First-principles data

[DFT (r2SCAN)] FeNiP6 in Pna21: bulk modulus = 144 GPa
[r2SCAN+rVV10] orthorhombic La4Si2PO8Cl in Pnma, no. 62: bulk modulus = 93 GPa
[DFT (r2SCAN)] orthorhombic Ni9Si2As in Cmmm, no. 65: bulk modulus = 228 GPa
[r2SCAN+rVV10] HgIn2SnSe2S4 in I41/amd: bulk modulus = 52 GPa
[DFT (r2SCAN)] tetragonal tantalum rhenium carbide Ta4Re4C in P4/mmm, no. 123: bulk modulus = 305 GPa
[r2SCAN+U] orthorhombic calcium iron aluminum oxide Ca2FeAlO5 in Pmc21, no. 26: bulk modulus = 142 GPa
[r2SCAN+U] rhombohedral CrTi(BO3)2 in R-3, no. 148: bulk modulus = 202 GPa
[DFT (r2SCAN)] tetragonal TcPt4 intermetallic in I4/m, no. 87: bulk modulus = 272 GPa
[r2SCAN+rVV10] cubic Ta3Ru8Al3Sn2 intermetallic in Pm-3m, no. 221: bulk modulus = 253 GPa
[DFT (r2SCAN)] pyrochlore Mn2Sc2O7: bulk modulus = 230 GPa
[DFT (r2SCAN)] hexagonal Zr3Fe4Al12 intermetallic in P63/mmc, no. 194: bulk modulus = 118 GPa
[r2SCAN+rVV10] trigonal barium silver gallium selenide Ba7AgGa5Se15 in P31c, no. 159: bulk modulus = 34 GPa
[r2SCAN+D4] AlTiTe3Cl in P2/m: bulk modulus = 18 GPa
[r2SCAN+rVV10] rhombohedral In4Ga3O9(AsO4) in R-3, no. 148: bulk modulus = 175 GPa
[DFT (r2SCAN)] triclinic SrCaYTaO6 in P-1, no. 2: bulk modulus = 152 GPa
[DFT (r2SCAN)] NbMo6S8 in P1: bulk modulus = 70 GPa
[DFT (r2SCAN)] hexagonal cobalt niobium telluride Co6NbTe3 in P63/m, no. 176: bulk modulus = 67 GPa
[DFT (r2SCAN)] tetragonal nickel titanium nitride NiTi17N18 in P4/mmm, no. 123: bulk modulus = 294 GPa
[r2SCAN+rVV10] trigonal Cd5Se4S in P3m1, no. 156: bulk modulus = 55 GPa
[r2SCAN+U] cubic cesium sodium chromium fluoride Cs2NaCrF6 in Fm-3m, no. 225: bulk modulus = 43 GPa
[DFT (r2SCAN)] tetragonal titanium tungsten carbide TiWC2 in P4/mmm, no. 123: bulk modulus = 333 GPa
[DFT (r2SCAN)] monoclinic LiSr3AlSb2Se2 in P21/c, no. 14: bulk modulus = 42 GPa
[r2SCAN+rVV10] triclinic N2S4O2 in P-1, no. 2: bulk modulus = 12 GPa
[DFT (r2SCAN)] Hf2OsSi2 in P4/mbm: bulk modulus = 201 GPa